First-principles data

AgHg2InTe4 [I-42m], electrons
functional: HSE06 + spin-orbit coupling
thermoelectric power at 900 K and a carrier density of 1e+18 cm⁻³: -139 μV K⁻¹
thermoelectric power at 900 K and a carrier density of 1e+19 cm⁻³: -113 μV K⁻¹

triclinic TeSe [P1, triclinic]
functional: r²SCAN
Fröhlich α for holes: 0.27
electron Fröhlich coupling constant: 0.15